DFT results

At the LAK on r2SCAN geometries level, an In atom (bonded to 6 O; 3.59 Å from the defect) at an O vacancy holding one H (charge -1; as H on metal; the missing O was bonded to 3 In and 1 Ga; nearest metals Zn at 1.4 Å, In at 1.8 Å, In at 2.3 Å, Ga at 3.0 Å and Ga at 3.5 Å) in a-InGaZnO4 at a low density of 5.53 g/cm³ (remark: such values missed their lab check, which had only other elements; a learned potential made the glass; metals trap two of the electrons, and in HSE06 such forms are almost never as stable as charge +1; includes a lasting rearrangement of the glass) shows a ¹¹⁵In nuclear quadrupole coupling constant (C_Q) of -123 MHz. According to transition-state theory on r2SCAN+rVV10, GeH4 adsorbed on methylated amorphous SiO2 with 2.8 Si-CH3/nm² and 1.4 OH/nm² (model of SiOCH) (1.45 nm² cell, gas at 10 Pa) (remark: not checked against measurements; one patch of a glass that a learned potential made; the slab may have a lower form) has a log10 of the equilibrium site occupancy (fraction of sites) by the intact molecule at 250 °C, neglecting reactions of -7.7. According to LDA, the P42/nmc tetragonal modification of HfO2 (clamped to the polar phase's (011) plane at -1% biaxial strain, in its own lowest orientation) (remark: not checked against measurements; the tetragonal cell is distorted, and is tetragonal only on average) has an average ion-clamped dielectric constant ε_∞ of 5.13.